An In atom (with a share of the trapped electrons; neighbours O at 2.20, 2.21 and 2.22 Å; nearest metal In at 2.81 Å; 2.24 Å from the defect) at an O vacancy (charge 0; the missing O was bonded to 3 In and 1 Ga; nearest metals In at 2.0 Å, Ga at 2.0 Å, In at 2.2 Å, In at 2.5 Å and Zn at 3.5 Å) in amorphous InGaZnO4 of low density (4.75 g/cm³) was studied in r2SCAN (remark: such values missed their lab check, which had only other elements; a learned potential made the glass), where its ¹¹⁵In C_Q equals -129 MHz and its quadrupolar asymmetry parameter ηQ equals 0.47.